{"compound": "Al2Cu", "space_group": "C2/m, no. 12", "system": "(100) facet, t_film = 6.7 Å", "method": "LDA", "DOS near E_F (about ±0.2 eV) [states/eV per atom]": 0.514}
{"compound": "NaBi3", "space_group": "P63/mmc, no. 194", "system": "(0001) facet, t_film = 8.4 Å", "method": "AM05", "DOS near E_F (about ±0.2 eV) [states/eV per atom]": 0.381}
{"compound": "HfGa", "space_group": "P-6m2, no. 187", "method": "RPBE", "DOS near E_F (about ±0.2 eV) [states/eV per atom]": 1.043, "mean Fermi velocity ⟨v_F⟩ [10⁵ m/s]": 3.957}
{"compound": "ThCd2", "space_group": "P6/mmm, no. 191", "system": "(11-20) facet, t_film = 10.0 Å", "method": "r²SCAN", "remark": "doubtful", "DOS near E_F (about ±0.2 eV) [states/eV per atom]": 0.964}
{"compound": "Mn3FeTe4", "space_group": "P-3m1, no. 164", "system": "(10-10) facet, t_film = 3.5 Å", "method": "optB88-vdW", "DOS near E_F (about ±0.2 eV) [states/eV per atom]": 0.767, "spin polarization ratio near the Fermi energy [%]": -16.34, "maximum local spin moment [Bohr magnetons]": 3.805}
{"compound": "ZrTiSi2", "system": "(100) film, about 7 Å thick (on the ordered crystal's own axes), with Ta for the outermost Ti", "method": "r²SCAN", "remark": "doubtful: the average over energy may be far from the value at the Fermi level itself, and can even change the other way", "DOS near E_F (about ±0.2 eV) [states/eV per atom]": 0.579}
{"compound": "TaVH", "space_group": "Cm", "system": "(010) surface, 8.1 Å film", "method": "PBEsol", "DOS near E_F (about ±0.2 eV) [states/eV per atom]": 0.864}
{"compound": "B2 CoAl", "space_group": "Pm-3m, no. 221", "method": "r²SCAN", "DOS near E_F (about ±0.2 eV) [states/eV per atom]": 0.359, "mean Fermi velocity ⟨v_F⟩ [10⁵ m/s]": 3.266}